DFT results

In experiments on TiO2 (rutile, P42/mnm), the electron affinity is 4 eV. With DFT-r2SCAN, we obtain for the (001) surface of TiO2 (Pnma) (4.5 Å film) an electron affinity of 4.1 eV.
With HISS, we obtain for the (11-20) surface of CsInVCl6 (P312) (13.0 Å film) (remark: not the ground state) an electron affinity of 3.4 eV.